Computed values

MACE-MPA-0 (machine-learned potential) gives a (001) slab of CrB-type ZrSi (9.4 Å film) a surface energy σ of 1.9 J/m^2.